Calculated properties

[r2SCAN+rVV10] Sr2Ca2SbAsO [I4mm]: E(VB) − E(VB−1) = 0.00 eV
[r2SCAN] tetragonal Sc5Ni2As [I4/mcm]: DOS at the Fermi level = 0.53 per eV per atom
[GW (G0W0@r2SCAN)] BaSe2 [C2/c]: calculated E_g (direct) = 2.27 eV, quasi-particle pole strength at the valence band top = 0.76, quasiparticle weight at the conduction band minimum = 0.77, calculated band gap including spin-orbit coupling = 2.16 eV, calculated E_g^dir (with SOC) = 2.23 eV
[r2SCAN+rVV10] monoclinic Cs3Bi2UTe6 [C2/m]: d_NN(Bi–Te) = 3.17 angstrom, d_NN(U–Te) = 3.19 angstrom, d_NN(Cs–Te) = 3.78 angstrom
[r2SCAN+rVV10] Cs3RbK4Cl8 [R-3m]: mean atoms-in-molecules (AIM) basin volume for Cs = 38.6 Å^3, mean atoms-in-molecules (AIM) basin volume for Rb = 29.7 Å^3, mean atoms-in-molecules (AIM) basin volume for K = 21.9 Å^3, mean atoms-in-molecules (AIM) basin volume for Cl = 39.5 Å^3
[r2SCAN+rVV10] ikunolite (Bi4S3) [R-3m]: volume-specific absorption cross-section σ_abs/V of a small sphere in H₂O (400–700 nm) = 7.1 μm²/μm³, volume-specific absorption cross-section σ_abs/V of a small sphere in H₂O (700–1350 nm) = 4.6 μm²/μm³
[r2SCAN] tetragonal Ti5Fe4Ir [P4/mmm]: bulk elastic modulus = 89 GPa
[r2SCAN] rhombohedral BaRh12P6 [R-3m]: imaginary part of the interband dielectric function at 0.5 eV = 55, imaginary part of the interband dielectric function at 0.75 eV = 46, imaginary part of the interband dielectric function at 1 eV = 25, imaginary part of the interband dielectric function at 1.25 eV = 21, imaginary part of the interband dielectric function at 1.5 eV = 17, imaginary part of the interband dielectric function at 2 eV = 17
[r2SCAN] cubic CrFeAl2 [Fm-3m]: μ_0M_s = 0.74 T, spin polarization ratio at the Fermi level = -37 %
[r2SCAN] tetragonal VPd6Hg [P4/mmm]: free-carrier plasma frequency = 3.25 eV, RMS Fermi velocity = 3.06 ×10⁵ m/s, electrical resistivity times electron MFP = 16.5 ×10⁻¹⁶ Ω m², minimum plasma frequency = 2.33 eV, max. plasma freq. = 3.63 eV, resistivity–mean free path product along the best axis = 14.1 ×10⁻¹⁶ Ω m²
[r2SCAN] tetragonal Ba4Sr4Mg [I4/m]: elastic stiffness C16 = -0.4 GPa
[r2SCAN+U] monoclinic VO2Te [C2/m]: DOS at the Fermi level (SOC included) = 0.31 per eV per atom
[r2SCAN] monoclinic Sc6BiAs2Te3 [C2/m]: unscreened plasma energy of the conduction electrons = 2.45 eV, lowest unscreened intraband plasma energy over electric-field directions = 1.94 eV, energy of the lowest-lying plasmon = 16.53 eV, opaque-surface solar absorptance α_sol = 61 %, luminous transmittance T_lum for a 10 nm thin film = 43 %, width of the hyperbolic frequency range = 0.02 eV
[r2SCAN+rVV10] Ga2Sn2Se5 [Pna21]: mean atoms-in-molecules (AIM) basin volume for Ga = 14.3 Å^3, mean atoms-in-molecules (AIM) basin volume for Sn = 26.5 Å^3, mean atoms-in-molecules (AIM) basin volume for Se = 31.5 Å^3
[r2SCAN shifted to the HSE06 gap] monoclinic Na3PrPm2S6 [C2/m]: refractive index in the long-wavelength limit = 2.24, electronic dielectric constant = 5.01, index of refraction n for 589 nm light = 2.36, long-wavelength birefringence = 0.123, birefringence at a wavelength of 589 nm = 0.152, V-number = 13
[r2SCAN+rVV10] monoclinic SnNbCl6 [C2/m]: d_NN(Nb–Cl) = 2.41 angstrom, d_NN(Sn–Cl) = 2.79 angstrom
[r2SCAN] monoclinic ScTi2NbN4 [P2/m]: luminous transmittance T_lum for a 10 nm thin film = 67 %, width of the hyperbolic frequency range = 0.00 eV, average interband contribution to Im(ε) in the 800–2500 nm range = 24
[r2SCAN] triclinic La3CoCu [P-1]: ⟨q_Bader⟩(La) = 0.87 e, ⟨q_Bader⟩(Co) = -1.36 e, ⟨q_Bader⟩(Cu) = -1.26 e
[r2SCAN] tetragonal Cr2Al [I4/mmm]: magnitude of e²qQ/h at the Al site = 1.54 MHz, highest ν_NQR(Al) = 0.463 MHz
[r2SCAN] Th3Tl5 [Cmcm]: ⟨q_Bader⟩(Th) = 1.50 e, ⟨q_Bader⟩(Tl) = -0.90 e
[GW (G0W0@r2SCAN)] rhombohedral NiPtF6 [R-3]: calculated E_g (direct) = 4.60 eV, calculated band gap including spin-orbit coupling = 4.23 eV, absolute energy difference between the majority- and minority-spin VBMs = 0.55 eV, abs(E_CBM↑ − E_CBM↓) = 0.00 eV, quasi-particle pole strength at the valence band top = 0.64, quasiparticle weight at the conduction band minimum = 0.75
[r2SCAN] Nb6FeCu [I4/mmm]: number of electrons in occupied 4d states per Nb atom = 4.3, centroid of the occupied Nb 4d PDOS (E_F = 0) = -1.94 eV, number of electrons in occupied 3d states per Fe atom = 6.7, centroid of the occupied Fe 3d PDOS (E_F = 0) = -2.28 eV, number of electrons in occupied 3d states per Cu atom = 9.6, centroid of the occupied Cu 3d PDOS (E_F = 0) = -3.44 eV
[HSE06] C3H12F3N [Pnma]: calculated electronic band gap = 9.5 eV
[HSE06] triclinic C20H28Ag2N4O10S2 [P-1]: calculated E_g (direct) = 3.89 eV, calculated band gap including spin-orbit coupling = 3.64 eV